We ran DFT-HSE06 on interstitial H in amorphous In-W-Zn oxide (In:W:Zn = 3:1:2) (mean over 3 sites with 3 In around the hydroxyl's O) (remark: a learned potential made the glass; not checked against measurements) and found that its lowest single-hop barrier (charge +1, the proton moves to another O) is 0.82 eV.

When F_i in a-In-Ga-Zn-O (In:Ga:Zn = 1:4:1) (mean over sites) is calculated with HISS (remark: a learned potential made the glass; not checked against measurements; a lower hop is often missed; one hop doesn't show how mobile it is), the lowest single-hop barrier (charge -1, F moves to another place) is 1.17 eV.